## Ag-Ru-Al-In compound AgRu₂Al₃In (space group Amm2, No. 38), +1.2% biaxial strain in the (001) plane
r2SCAN results
maximum distance from Ag to its first-shell neighbors: 3.315 Å
out-of-plane strain ε_⊥ for the (001) orientation: -1.367 %

## perfluoronaphthalene (C₁₀F₈), at 1 GPa
rVV10 results
lowest optical phonon frequency at Γ (imaginary shown as negative): 36.03 1/cm

## cobalt aluminum silicide (Co₆Al₅Si) (space group Cmmm, No. 65)
PBEsol results
formation energy: -0.63 eV/atom

## C₁₄H₁₂Ag₂F₆N₄S₄ (space group P1̄, No. 2)
r2SCAN+rVV10 results
theoretical bandgap energy: 1.68 eV

## niobium molybdenum fluoride (NbMoF₆) (space group P4/mmm, No. 123)
PET-OMat-S (machine-learned potential) results
lowest optical phonon frequency at Γ (imaginary shown as negative): -28.33 1/cm

## Zr-Pd-Au-Tl compound ZrPdAuTl (space group F4̄3m, No. 216)
PBEsol results
formation energy: -0.44 eV/atom

## Ir-Co compound Ir₃Co (space group I4/mmm, No. 139)
WC results
total magnetic moment per atom: 0.27 μB per atom

## Sr-Au-Zn compound Sr₄AuZn₃ (space group Pmm2, No. 25)
vdW-DF2 results
formation energy: -0.55 eV/atom